We ran PBEsol on TeSe [C2] (remark: doubtful) and found that its mixing energy relative to Te and Se in the P3121 structure is -18.63 meV/atom.